Computed values

* HfV3O8 (C2/m): PBEsol density 6.082 g/cm³, mean distance to the nearest neighbour 1.929 Å, lattice constant a 9.181 Å, lattice constant b 5.900 Å, lattice constant c 4.631 Å, β of the conventional cell 90.68 °